First-principles data

crystal	case	theory	remark	number of the slab's bonds left broken
free monolayer of h-BN	one impact of a neutral 25 eV Ar atom, incident along the normal, on a line that passes 0.08 Å from N at the top and 1.38 Å from B at the top, slab at 0 K	r2SCAN molecular dynamics	not checked against measurements; one trajectory, not a mean	0.00